Gd2O3 (space group C2/m) (on the lattice of In2O3) was studied in DFT-r2SCAN, where its largest spin moment on one atom equals 6.865 μB. Na3MnH6 (space group R-3) (-2.4% biaxial strain in the (11-20) plane) was studied in DFT-r2SCAN, where its largest spin moment on one atom equals 1.668 μB, its energy relative to the unstrained cell equals 3.047 meV/atom and its mean in-plane stress, positive in tension equals -1.840 GPa. Within r2SCAN+D3(BJ)-ATM, Ba2RuAlO6 (space group Fm-3m) (remark: not the ground state) is found to have a largest spin moment on one atom of 1.684 μB. Within optB88-vdW, TiWS2Te2 (space group P-6m2) (uniaxial [11-20] strain of +2%) is found to have a largest spin moment on one atom of 0.187 μB.